Computed values

With MACE-MPA-0 (machine-learned potential), we obtain for dolomite CaMgC2O6 a ΔE_f of -2.34 eV per atom. In the lab, it shows a formation enthalpy of -557.29 kcal/mol (298 K).

Calculations on NaLi3C4 in Pmm2 with PBE yield a ΔE_f of 0.03 eV per atom.

Calculations on alpha-AgF2 in Pbca with PBE+D3(BJ) yield a ΔE_f of -1.08 eV per atom. In the lab, it shows a formation enthalpy of -365.44 kJ/mol.

Calculations on GeSb2Se2Te2 in R3m with r2SCAN (remark: doubtful: it includes the strain energy of another functional's geometry) yield a ΔE_f of -0.13 eV per atom.

With PBE, we obtain for Hf3ZrC4 in Pm-3m (remark: doubtful: it includes the strain energy of another functional's geometry) a ΔE_f of -0.96 eV per atom.

Calculations on GaAlAs2 in Pmn21 with PET-OMat-S (machine-learned potential) yield a ΔE_f of -0.40 eV per atom.

With SevenNet-l3i5+D3(BJ) (machine-learned potential), we obtain for K2AgAuO4 in P-1 a ΔE_f of -0.69 eV per atom.

Calculations on CoNiSi2 in Pmn2_1 with PBEsol (remark: doubtful: it includes the strain energy of another functional's geometry) yield a ΔE_f of -0.60 eV per atom.

Calculations on YMn6Sn2Si2Ge2 in P6/mmm with PBE yield a ΔE_f of -0.26 eV per atom.

With LDA+SOC, we obtain for a nanosheet of GeSb2STe3 in R3m (1 layer) (remark: doubtful: it includes the strain energy of another functional's geometry) a ΔE_f of -0.10 eV per atom.

With r²SCAN+D3(BJ), we obtain for a nanosheet of Bi6Te5SSe3 (remark: doubtful: it includes the strain energy of another functional's geometry) a ΔE_f of -0.26 eV per atom.

With MACE-MPA-0 (machine-learned potential), we obtain for monoclinic Li2SO4 a ΔE_f of -2.07 eV per atom. When it is measured, the formation enthalpy is -343.33 kcal/mol (β).